reaction Mo((CH3)3CN)(N(CH3)2)2* → Mo(N(CH3)2)2* + (CH3)3CN* on Mo(111) by r²SCAN+rVV10//rev-vdW-DF2 (remark: the same calculation in rev-vdW-DF2 missed its lab check) => activation barrier from the adsorbed reactant 0.38 eV